Task: estimate the r²SCAN+rVV10 result for a bilayer of H-WSTe (Te-W-S from the bottom) on WSe2 with its upper layer shifted 7/12 of the cell's long diagonal from AbA AbA stacking (sites lettered from the bottom, anions in capitals, strained to a common lattice, AbA BcB is at 1/3) (remark: not checked against measurements).
Answer: energy relative to AbA BcB stacking 2.07 meV per unit cell, interlayer spacing between the facing atomic planes 3.537 Å and electrostatic potential step (vacuum above minus below) -1360.6 mV

Task: estimate the HSE06 on r²SCAN+rVV10 geometries result for a rutile cell of 8 TiO2 formula units in which 4 Al and 4 Ta occupy Ti sites (lowest-energy configuration found, relaxed to zero stress, space group P-421m) (remark: not checked against measurements).
Answer: theoretical band gap 4.34 eV

Q: What does HSE06 hybrid DFT give for Mg incorporated on the Si sublattice (Mg_Si) in 4H-carborundum (lowest-energy structure taken separately for each charge) (remark: not checked against measurements)?
A: The relaxation volume (charge -2, Fermi level at the valence band top) is 8.1 Å³, the relaxation volume (charge -2, Fermi level at the conduction band bottom) is 7.3 Å³, the slope of the formation energy with tensile biaxial strain in the (001) plane (charge -2, Fermi level at the valence band top) is -163 meV/% and the slope of the formation energy with tensile strain under uniaxial stress along [100] (charge -2, Fermi level at the valence band top) is -64 meV/%.

Task: estimate the HSE06 hybrid DFT result for O-deficient site (V_O) with added N close to the a-Al2O3/a-InGa3Zn2O8 interface (a-InGa3Zn2O8 side of interface 2, d = 0.8 Å) (remark: one site in one model; a metastable level; includes a wider rearrangement of the stack; this method missed its lab check).
Answer: transition level above valence band of amorphous InGa3Zn2O8 (+2/+1) 1.14 eV

Q: What does PW6B95-D3(BJ)//ωB97X-D3(BJ) give for the gas-phase addition MoO2Cl2 + HCl → MoO(OH)Cl3 (remark: not checked against measurements)?
A: The reaction enthalpy at 298 K is 5.1 kJ/mol.

Task: estimate the rev-vdW-DF2//r²SCAN+rVV10 result for the reaction O-H* + Ru(dmpd)2 → O-Ru(dmpd)* + Hdmpd (Ru(dmpd)2 = bis(2,4-dimethylpentadienyl)ruthenium) on methyl-terminated amorphous SiO2 with residual OH (2.8 Si-CH3 and 1.4 OH per nm²), a model of SiOCH (surface cell area 1.45 nm²) (remark: r2SCAN+rVV10 missed its lab check on barriers; one patch of a glass that a learned potential made; the saddle may be that of another motion; the slab may have a lower form).
Answer: activation barrier (from the adsorbed state) 1.28 eV and transition-state energy (relative to the separated reactants) 0.50 eV

Q: What does r²SCAN+rVV10//rev-vdW-DF2 give for the dissociation step NH(a) → H(a) + N(a) on TiAl(110) (γ phase, Al termination) (remark: not checked against measurements; the slab's lower magnetic state isn't used)?
A: The reaction energy (each species adsorbed separately) is -0.80 eV.

Q: What does r²SCAN+rVV10 give for wurtzite AlN with 8.33% Gd on the cation sublattice ((0001) film, εxx = εyy = +1%, single SQS cell (Al44Gd4N48)) (remark: not checked against measurements)?
A: The static permittivity perpendicular to c (at fixed strain) is 8.74 and the static permittivity along c (at fixed strain) is 10.55.

Q: What does CCSD(T)//PBE0-D3(BJ) give for the gas-phase reaction In(allyl)Me2 → InMe2 + allyl (remark: not checked against measurements; the program warned about an electronic state)?
A: The bond dissociation enthalpy at 298 K is 208.6 kJ/mol.

Q: What does HSE06+D3(BJ) give for an O vacancy with added 2 F near the interface of amorphous HfO2 on monolayer WSe2 (a-HfO2 side of interface 1, d = 2.0 Å) (remark: one site in one model; the defect moves or rebonds away from this site; includes a wider rearrangement of the stack; a lower structure may be missing; not checked against measurements)?
A: The binding energy (positive if bound) relative to 2 free F atoms (Fermi level at the VBM of monolayer WSe2) is 9.26 eV, the binding energy (positive if bound) relative to 2 free F atoms (Fermi level at mid-gap of monolayer WSe2) is 11.01 eV and the binding energy (positive if bound) relative to 2 free F atoms (Fermi level at the CBM of monolayer WSe2) is 12.76 eV.

Task: estimate the HSE06 ΔSCF on r²SCAN+rVV10 geometries result for a C atom (in a molecule with no bond to the surface; bonded to H and 2 C; one of 5 alike) of intact adsorbed aniline on hydroxylated α-Al2O3 (0001) facet with bridge-bonded OH at a surface concentration of 15.3/nm² (0.73 nm⁻² coverage) (remark: not checked against measurements).
Answer: core-level C 1s binding-energy shift (relative to C bonded to H and 2 C in gaseous aniline, 1.39 and 1.40 Å from its heavy neighbours) -0.49 eV

Task: estimate the PBE0-D3(BJ)//ωB97X-D3(BJ) result for gaseous GeOI (name: iodooxogermanium) (remark: not checked against measurements; probably a little low, as the bonds to iodine come out too short).
Answer: vertical electron affinity 2.94 eV and anion vertical detachment energy 3.57 eV